- (100)-oriented Ba$_2$GaSnAs surface (P2$_1$/m, no. 11), 7.5 Å film: DFT-r2SCAN WF 2.91 eV
- (010)-oriented Ag$_2$GeSTe$_2$ surface (Cmc2$_1$, no. 36), 7.3 Å film: DFT-HSE06 VBM depth below vacuum 5.74 eV
- A15 W, As substitutional (14-fold site), 1 in 32: optB88-vdW D(E) averaged from about 0.4 eV below to about 0.4 eV above E$_F$ 0.482 states/eV per atom
- PbSe (P63/mmc), (11-20) surface, 4.2 Å film: sX-LDA calculated lowest direct band-gap energy E$_{dir}$ 1.856 eV [measured: bulk PbSe (rocksalt, Fm-3m): smallest direct gap = 0.29 eV (300 K)]
- La$_2$Cu$_4$Zn$_3$In (P$\bar{4}$m2, no. 115), neutral missing Cu atom (site 2 of 3), 30-atom cell: DFT-r2SCAN mean outward relaxation of the nearest neighbours around the defect -0.142 Å, maximum atomic displacement in the host lattice 0.147 Å
- SnGeSSe$_3$ (Cm, no. 8), freestanding sheet, 1 layer: vdW-DF2 (remark: doubtful) electron affinity (EA) 5.83 eV
- PuCl3 (P63/m), neutral Pu vacancy, 24-atom cell: mTASK (remark: doubtful) D(E) averaged from about 0.4 eV below to about 0.4 eV above E$_F$ 0.583 states/eV per atom, spin polarization around the Fermi energy 100 %
- Au$_7$Zn (Fm$\bar{3}$m, no. 225), Ag at the Zn position, 1 in 4: SCAN+rVV10 (remark: doubtful: it includes the strain energy of another functional's geometry) substitution energy E$_{sub}$ 0.27 eV